Fe5SiO8 (space group #160)
functional: r2SCAN+U
V/N: 10.4 Å^3/atom

In2Si2O7 (space group #12)
functional: Boltzmann equation in r2SCAN
proportion of κL due to wave-like phonon tunnelling at 300 K (Boltzmann equation, r2SCAN): 2.78 %
ratio of κL in the most conductive direction to that in the least conductive at 300 K (Boltzmann transport, r²SCAN): 1.39
lattice thermal conductivity along the least conductive direction at 300 K (r2SCAN): 7.80 W/m·K
⟨Γ/ω⟩ (phonon BTE, r2SCAN, 300 K): 1.65 %
average lattice thermal conductivity at 300 K from the Boltzmann transport equation with r2SCAN: 9.29 W/m·K